Calculated properties

* Co3AgCu3 (Cm): r2SCAN D(E) averaged from about 0.4 eV below to about 0.4 eV above E_F 0.545 states/eV per atom, spin polarisation near the Fermi level -55.49 %, largest local magnetic moment (spin contribution) 2.008 Bohr magnetons
* La8P4Se3 (C2/m): HSE06 D(E) averaged from about 0.4 eV below to about 0.4 eV above E_F 0.430 states/eV per atom
* orthorhombic ScCo2Ga3 (No. 63): SCAN+rVV10 (remark: doubtful: the cell isn't fully relaxed) D(E) averaged from about 0.4 eV below to about 0.4 eV above E_F 0.503 states/eV per atom
* hexagonal Hf4SiN3 (No. 194), neutral silicon self-interstitial, 48-atom cell: v2-sregTM D(E) averaged from about 0.4 eV below to about 0.4 eV above E_F 0.363 states/eV per atom
* tetragonal ordered Hf0.5Ti0.5N (No. 141), neutral hafnium-site vacancy, 32-atom cell: LDA D(E) averaged from about 0.4 eV below to about 0.4 eV above E_F 0.374 states/eV per atom
* monoclinic TaW3S5Se3 (No. 6): SOGGA D(E) averaged from about 0.4 eV below to about 0.4 eV above E_F 0.237 states/eV per atom
* monoclinic FeCr2Te4 (No. 12): r2SCAN D(E) averaged from about 0.4 eV below to about 0.4 eV above E_F 0.368 states/eV per atom, spin polarisation near the Fermi level -4.72 %, largest local magnetic moment (spin contribution) 3.414 Bohr magnetons
* MgLa2Pd3As4 (P-4m2), neutral La vacancy, 40-atom cell: PBEsol D(E) averaged from about 0.4 eV below to about 0.4 eV above E_F 0.365 states/eV per atom
* tetragonal Zr4PtGa3 (No. 123): r²SCAN+D3(BJ)+SOC D(E) averaged from about 0.4 eV below to about 0.4 eV above E_F 0.634 states/eV per atom
* trigonal NaBa2Ta3O9 (No. 164), neutral barium self-interstitial, 30-atom cell: rev-vdW-DF2 D(E) averaged from about 0.4 eV below to about 0.4 eV above E_F 0.219 states/eV per atom
* AgAl (P63/m): PBEsol (remark: doubtful) D(E) averaged from about 0.4 eV below to about 0.4 eV above E_F 0.201 states/eV per atom
* tetragonal Co2HfSi2 (No. 139), substitutional strontium on the hafnium site, 1 in 5: optB88-vdW D(E) averaged from about 0.4 eV below to about 0.4 eV above E_F 0.575 states/eV per atom
* trigonal LuRhSn (No. 157), neutral lutetium-on-rhodium antisite defect (next to 6 Lu and 3 Sn), 27-atom cell: optB88-vdW D(E) averaged from about 0.4 eV below to about 0.4 eV above E_F 0.497 states/eV per atom
* hexagonal Zr5Sn3Si (No. 193), substitutional gallium on the silicon site, 1 in 4: PBEsol D(E) averaged from about 0.4 eV below to about 0.4 eV above E_F 0.606 states/eV per atom
* monoclinic TiNi2Te3 (No. 11), substitutional niobium on the titanium site, 1 in 4: r²SCAN+rVV10+SOC D(E) averaged from about 0.4 eV below to about 0.4 eV above E_F 0.728 states/eV per atom
* monoclinic Co2Pt2Ni7 (No. 12): optPBE-vdW D(E) averaged from about 0.4 eV below to about 0.4 eV above E_F 1.375 states/eV per atom, spin polarisation near the Fermi level -52.31 %, largest local magnetic moment (spin contribution) 1.736 Bohr magnetons
* rhombohedral Sn2Si4CGe5 (No. 146): vdW-DF-cx D(E) averaged from about 0.4 eV below to about 0.4 eV above E_F 0.149 states/eV per atom
* orthorhombic BaHg2 (No. 74), substitutional gallium on the mercury site, 1 in 16: HSE06 D(E) averaged from about 0.4 eV below to about 0.4 eV above E_F 0.629 states/eV per atom
* trigonal TaSnS3Se (No. 156), neutral sulfur-site vacancy (site 2 of 3), 24-atom cell: HSE06+D3(BJ) (remark: doubtful) D(E) averaged from about 0.4 eV below to about 0.4 eV above E_F 0.241 states/eV per atom
* tetragonal Nb3Cu2 (No. 139): r2SCAN D(E) averaged from about 0.4 eV below to about 0.4 eV above E_F 0.587 states/eV per atom
* tetragonal Zr4ZnGa (No. 124): PBEsol D(E) averaged from about 0.4 eV below to about 0.4 eV above E_F 1.130 states/eV per atom
* cubic Fe3Si (No. 225), substitutional copper on the silicon site, 1 in 8: r2SCAN D(E) averaged from about 0.4 eV below to about 0.4 eV above E_F 0.783 states/eV per atom, spin polarisation near the Fermi level -47.08 %, total magnetization of the cell 54.1 Bohr magnetons, largest local magnetic moment (spin contribution) 2.636 Bohr magnetons
* hexagonal Y5Si3 (No. 193), substitutional platinum on the silicon site, 1 in 12: HSEsol D(E) averaged from about 0.4 eV below to about 0.4 eV above E_F 0.489 states/eV per atom
* monoclinic Au8Ga3Sn2 (No. 12): HSE06 D(E) averaged from about 0.4 eV below to about 0.4 eV above E_F 0.262 states/eV per atom
* tetragonal Cr4Ga (No. 87), substitutional vanadium on the chromium site, 8.33% V: HSE06 (remark: doubtful: the average over energy may be far from the value at the Fermi level itself, and can even change the other way) D(E) averaged from about 0.4 eV below to about 0.4 eV above E_F 0.436 states/eV per atom
* orthorhombic La4Te7 (No. 35), neutral tellurium-site vacancy (6-fold site), 33-atom cell: PBEsol (remark: doubtful: it relaxed to a cell whose proportions differ from the given one's by over 8%) D(E) averaged from about 0.4 eV below to about 0.4 eV above E_F 0.202 states/eV per atom
* orthorhombic Ti3AuN (No. 63): HSE06 D(E) averaged from about 0.4 eV below to about 0.4 eV above E_F 0.509 states/eV per atom
* Zr2TiAl3 (P63/mmc), neutral Zr-on-Al antisite, 36-atom cell: r2SCAN (remark: doubtful: the average over energy may be far from the value at the Fermi level itself, and can even change the other way) D(E) averaged from about 0.4 eV below to about 0.4 eV above E_F 0.853 states/eV per atom
* tetragonal VIr6Rh (No. 123): HSE06 D(E) averaged from about 0.4 eV below to about 0.4 eV above E_F 0.674 states/eV per atom
* monoclinic FeMn2S4 (No. 8), neutral sulfur-site vacancy (site 3 of 3), 28-atom cell: HSE06 D(E) averaged from about 0.4 eV below to about 0.4 eV above E_F 0.182 states/eV per atom, spin polarisation near the Fermi level 15.19 %, total magnetization of the cell 5.537 Bohr magnetons, largest local magnetic moment (spin contribution) 4.246 Bohr magnetons
* hexagonal TaNbCAs (No. 186), substitutional tungsten on the tantalum site, 1 in 8: MS0 D(E) averaged from about 0.4 eV below to about 0.4 eV above E_F 0.341 states/eV per atom
* tetragonal Co3Zn (No. 123): r2SCAN D(E) averaged from about 0.4 eV below to about 0.4 eV above E_F 0.598 states/eV per atom, spin polarisation near the Fermi level -55.85 %, largest local magnetic moment (spin contribution) 1.929 Bohr magnetons